Compound	Space group	System	Method	Theoretical band gap [eV]
La₂Rh₂In	P4/mbm	(100) slab, 11.4 Å thin film	HSE	0.00
Co3RhAs4P4	P1	-	HSE	0.70
HfZrCoNi	Amm2	-	HSE	0.00
Mg₂YGa₄	C2/c	(001) slab, 8.6 Å thin film	HSE	0.00